trigonal KFe₂F₆ [P-31c, no. 163]
functional: r2SCAN+U+rVV10
D_calc: 3.18 g/cm3
energy above the convex hull of competing phases: 38 meV per atom

tetragonal Ca₃LaSbTe₃ [P4/nmm, no. 129]
functional: r2SCAN
D_calc: 4.75 g/cm3
energy above the convex hull of competing phases: 12 meV per atom
cohesion energy: 4.26 eV atom⁻¹
density of states at the Fermi level: 0.00 per eV per atom